First-principles data

Zn<sub>6</sub>S<sub>2</sub>TeSe<sub>3</sub> (P1, #1), -1.5% uniaxial deformation along [001] by DD-RSH-CAM → theoretical band gap 2.96 eV